According to DFT-PBEsol, BaAu2O2 (space group I4_1/amd) has a hydrogenic donor binding energy of 14.6 meV, a donor Bohr radius of 24.4 Å and an effective static dielectric constant seen by a point charge of 20.5.

According to DFT (r2SCAN), CaGeN2 (space group I-42d) has a hydrogenic donor binding energy of 25.3 meV, a donor Bohr radius of 19.9 Å and an effective static dielectric constant seen by a point charge of 14.4.

At the r2SCAN+rVV10 level, HgGa2SnAsP3 (space group Cm) shows a hydrogenic donor binding energy of 3.7 meV, a donor Bohr radius of 127.5 Å and an effective static dielectric constant seen by a point charge of 15.1.

According to r2SCAN+rVV10, Zn2InGaAs2Te2 (space group Pm) has a hydrogenic donor binding energy of 6.0 meV, a donor Bohr radius of 95.9 Å and an effective static dielectric constant seen by a point charge of 12.6.

At the DFT (r2SCAN) level, ScSnSbO6 (space group P4_2nm) shows a hydrogenic donor binding energy of 37.3 meV, a donor Bohr radius of 15.1 Å and an effective static dielectric constant seen by a point charge of 12.7.

At the r2SCAN+rVV10 level, KSbTe2 (space group R-3m) shows a hydrogenic donor binding energy of 3.0 meV, a donor Bohr radius of 69.5 Å and an effective static dielectric constant seen by a point charge of 37.5.

At the DFT (r2SCAN) level, NaAlGe2P4 (space group I-4) shows a hydrogenic donor binding energy of 26.4 meV, a donor Bohr radius of 23.1 Å and an effective static dielectric constant seen by a point charge of 11.7.

At the DFT (r2SCAN) level, InGa3Ge2S2 (space group C2) shows a hydrogenic donor binding energy of 3.9 meV, a donor Bohr radius of 115.9 Å and an effective static dielectric constant seen by a point charge of 16.1.

According to r2SCAN+rVV10, Ca2MgCdS4 (space group P4/mmm) has a hydrogenic donor binding energy of 4.1 meV, a donor Bohr radius of 65.4 Å and an effective static dielectric constant seen by a point charge of 26.8.

At the DFT (r2SCAN) level, rocksalt CaO (space group Fm-3m) shows a hydrogenic donor binding energy of 66.25 meV, a donor Bohr radius of 7.6 Å and an effective static dielectric constant seen by a point charge of 14.0.

According to r2SCAN+rVV10, CsAgI2 (space group Pcca) has a hydrogenic donor binding energy of 111.16 meV, a donor Bohr radius of 8.0 Å and an effective static dielectric constant seen by a point charge of 9.8.

According to DFT-PBEsol, Bi2Si2O7 (space group C2/m) has a hydrogenic donor binding energy of 64.4 meV, a donor Bohr radius of 6.9 Å, a hydrogenic acceptor binding energy of 83.0 meV, an acceptor Bohr radius of 5.5 Å and an effective static dielectric constant seen by a point charge of 16.4.

At the DFT (r2SCAN) level, Zr2ON2 (space group C2/m) shows a hydrogenic donor binding energy of 16.4 meV, a donor Bohr radius of 11.1 Å and an effective static dielectric constant seen by a point charge of 39.5.

According to DFT (r2SCAN), Zr3N4 (space group R-3m) has a hydrogenic donor binding energy of 3.0 meV, a donor Bohr radius of 34.2 Å and an effective static dielectric constant seen by a point charge of 69.2.

At the DFT (r2SCAN) level, LiAgHgGeS4 (space group Pc) shows a hydrogenic donor binding energy of 33.5 meV, a donor Bohr radius of 19.9 Å and an effective static dielectric constant seen by a point charge of 10.9.

According to r2SCAN+rVV10, Cd4TeSe3 (space group P-43m) has a hydrogenic donor binding energy of 12.3 meV, a donor Bohr radius of 57.4 Å and an effective static dielectric constant seen by a point charge of 10.2.